Calculated properties

| compound | system | theory | remark | +1/0 CTL relative to the ZnO VBM [eV] | (+1/0) charge transition level below the CBM of ZnO [eV] | (+1/0) charge transition level above the a-Al2O3 VBM [eV] | trap level (+1/0) below E_C of a-Al2O3 [eV] |
|---|---|---|---|---|---|---|---|
| oxygen vacancy (V_O) close to the interface of ZnO(11-20) with amorphous Al2O3 | d = 4.2 Å from interface 2 into a-Al2O3, local coordination 3 × Al | HSE06 | one site in one model; one charge is only metastable; this method missed its lab check | 2.61 | -0.09 | 2.94 | 2.50 |